Computed values

[r²SCAN+rVV10] strontium platinum silicide SrPtSi (No. 198): heat of formation = -1.07 eV per atom
[GGA-PBEsol] (112) intermetallic ScZr₂In surface (No. 139): surface energy = 1.51 J/m²
[perturbation theory (r²SCAN)] Na₂ZnSiO₄ (No. 7), temperature: 600, bands: hse06, carriers: electrons, doping: 19: electronic relative permittivity εel provided to AMSET = 2.6
[r²SCAN] CaPd2Si (Pnma): atomic volume = 17.6 A^3/atom
[r²SCAN] (010) La₄GeTe₃ surface (No. 65): surface energy = 0.53 J/m²
[HSE] CuHg2AlTe4 (I-42m): theoretical Eg (direct) = 0.96 eV, theoretical band gap in the presence of spin-orbit coupling = 0.70 eV, density ρ = 6.65 g/cm3, energy relative to competing phases = 10 meV atom⁻¹
[r²SCAN+rVV10] CaGeSe2 (Pm), (001) surface (remark: may be polar): surface energy = 0.57 J/m²
[r²SCAN] strontium titanium tantalum oxide Sr₃TiTa₄O₁₅ (No. 7): atomic volume = 13.3 A^3/atom
[r²SCAN+rVV10] (101̄3) SnSiTe₃ surface (No. 162): surface energy = 0.28 J/m²
[r²SCAN] (001) intermetallic Ca₅Ag₂Bi surface (No. 140): surface energy = 0.54 J/m²
[r²SCAN] stannite-type CuZn₂InS₄: B0 = 76 GPa
[r²SCAN+rVV10] CuAsTe (Pnma), (100) surface: surface energy = 0.50 J/m²
[PBEsol, with HSE06's band energies] Zn3BeO4 (I-42m): n-type weighted mobility μn(md*/m0)^(3/2) = 42 cm²/Vs, electron mobility μn parallel to c (tetragonal, trigonal or hexagonal symmetry) = 240 cm²/Vs
[r²SCAN] scandium titanium nitride Sc₈TiN₆ (No. 148), (0001) slab: surface energy = 1.59 J/m²
[AMSET without the carriers' screening of phonons (r²SCAN's bands fitted to HSE06's, with spin-orbit coupling)] Mg2Cd3TeS4 (Cmc21), temperature: 900, bands: hse06, carriers: electrons, doping: 19: AMSET-predicted Seebeck coefficient α at 900 K for 10¹⁹ cm⁻³ electron doping = -243 μV/K, AMSET power factor at 900 K and optimal electron doping = 3.9 μW/(cm K²), maximum n-type power factor along the best axis at 900 K (AMSET) = 4.1 μW/(cm K²), best-to-worst-axis S²σ ratio at 900 K from AMSET, at the electron concentration that maximizes the best-axis S²σ = 1.1, peak n-type ZT at 900 K with an assumed lattice thermal conductivity = 0.28
[r²SCAN] barium gold tantalum oxide Ba₂AuTaO₆ (No. 11): atomic volume = 15.0 A^3/atom
[r²SCAN+rVV10] (211) inverse spinel Mg₂SnO₄ surface (No. 74): surface energy = 1.70 J/m²
[HSE] Ag2GaBSe4 (I-4): theoretical Eg (direct) = 1.93 eV
[r²SCAN, with independent particles] strontium nickel antimonide SrNi₂Sb₂ (No. 139): extinction coefficient κ of the film at a wavelength of 193 nm = 2.05, thin-film refractive index (n) at λ = 193 nm = 1.89
[rev-vdW-DF2] InAsTe₃ (No. 11): density ρ = 6.34 g/cm3, energy relative to competing phases = 14 meV atom⁻¹, DOS(EF) = 0.12 per eV per atom
[r²SCAN] wurtzite GaAs: modulus of rigidity (G) = 47 GPa, E-modulus = 116 GPa [experimental value: GaAs (zincblende, F-43m): shear modulus = 48.8 GPa (isotropic polycrystal average), Young's modulus = 120.4 GPa (isotropic polycrystal average)]
[isotropic Eliashberg theory in r²SCAN] lanthanum nickel nitride La₂NiN (No. 63): isotropic Eliashberg Tc = 1.5 K
[HSE] SiSe (No. 36): electron complexity factor (HSE06) = 2.5, smallest principal electron effective mass (HSE06) = 0.18 m0, HSE06 electron effective mass along the heaviest direction = 5.42 m0, min[E_CB2(k) − E_CB1(k)] for k near the CBM (HSE06) = 1.16 eV, assured n-type complexity factor calculated with the HSE06 hybrid functional = 2.5, assured conduction-band density of states effective mass at the HSE06 level = 0.72 m0
[r²SCAN] Nd3Rh3Si (Cmcm), (041) surface: surface energy = 1.17 J/m²
[MPB, on r²SCAN+rVV10 with the gap of HSE06] magnesium indium gallium sulfide MgInGaS₄ (No. 82): minimum center-to-center spacing of two waveguides at a wavelength of 1550 nm = 1933 nm
[r²SCAN] Ti3Co2Zn3 (R-3m): modulus of rigidity (G) = 62 GPa, E-modulus = 161 GPa
[HSE] PdSO4 (C2/c): theoretical Eg (direct) = 3.19 eV
[r²SCAN] In6TeO12 (R-3): phonon thermal conductivity κph in the direction where it is highest, from the Boltzmann equation with r2SCAN at 300 K = 6.02 W/(m·K)
[GGA-PBEsol] CdBeS2 (Pna21): B0 = 77 GPa
[r²SCAN] barium copper osmium oxide Ba₂CuOsO₆ (No. 139): modulus of rigidity (G) = 50 GPa, E-modulus = 133 GPa
[r²SCAN] intermetallic Ba₂PdSn₃ (No. 191): B0 = 43 GPa
[r²SCAN] (101̄1) Rb₃Se₂S surface (No. 189): surface energy = 0.24 J/m²